## TlTiOF3 (Pmm2)
r²SCAN results
net magnetic moment μ: 0.00 μB/atom

## Ba2HfTiO6 (Amm2)
r²SCAN results
net magnetic moment μ: 0.00 μB/atom

## KCu2S2 (I4/mmm)
r²SCAN results
net magnetic moment μ: 0.00 μB/atom

## SrPtSiN (P4/nmm)
r²SCAN results
net magnetic moment μ: 0.00 μB/atom

## Cs2TeS2 (Imm2)
r2SCAN+rVV10 results
net magnetic moment μ: 0.00 μB/atom

## Li2Br3(ClO4) (P2)
r2SCAN+rVV10 results
net magnetic moment μ: 0.00 μB/atom

## zirconium nitride iodide (ZrNI) (P4_2/nmc)
r2SCAN+rVV10 results
net magnetic moment μ: 0.00 μB/atom

## Tl3NbO4 (P-3)
r2SCAN+rVV10 results
net magnetic moment μ: 0.00 μB/atom

## Fe6GeSi (Fm-3m)
r²SCAN results
net magnetic moment μ: 1.92 μB/atom

## TiZn7 (Fm-3m)
r²SCAN results
remark: the magnetic order is undecided
net magnetic moment μ: 0.04 μB/atom

## La10Dy2Al3Sn (P4/mmm)
r²SCAN results
remark: 4f moments left out
net magnetic moment μ: 0.00 μB/atom

## sodium trifluoroberyllate (NaBeF3) (R3)
r2SCAN+rVV10 results
net magnetic moment μ: 0.00 μB/atom

## BaSr3Sb2O (I4mm)
r²SCAN results
net magnetic moment μ: 0.00 μB/atom

## MgHfB4 (Immm)
r²SCAN results
net magnetic moment μ: 0.00 μB/atom

## Ti2CH3 (P-3m1)
r²SCAN results
net magnetic moment μ: 0.00 μB/atom

## TlSe-type InGaSe2
r2SCAN+rVV10 results
net magnetic moment μ: 0.00 μB/atom

## GaAlO3 (R3c)
HSE06 results
net magnetic moment μ: 0.00 μB/atom

## PdTe3Se2 (P-3m1)
LDA results
net magnetic moment μ: 0.00 μB/atom

## K2NiB2S5 (P2/c)
r²SCAN results
net magnetic moment μ: 0.00 μB/atom

## CuHg2Se (R-3m)
r2SCAN+rVV10 results
net magnetic moment μ: 0.00 μB/atom

## Hg2CdTe2I2 (I2_12_12_1)
r2SCAN+rVV10 results
net magnetic moment μ: 0.00 μB/atom

## Ba2PdHg (Amm2)
r²SCAN results
net magnetic moment μ: 0.00 μB/atom

## PtThTe (P4/nmm)
r²SCAN results
net magnetic moment μ: 0.00 μB/atom

## LiAgBr2 (P4/mmm)
r2SCAN+rVV10 results
net magnetic moment μ: 0.00 μB/atom